We ran r2SCAN on a Nb atom occupying a C lattice site in beta-silicon carbide (net charge +3, off-centre Nb in the optimised geometry, akin to an interstitial with an adjacent vacancy) and found that its Nb displacement from the ideal lattice site is 1.36 angstrom.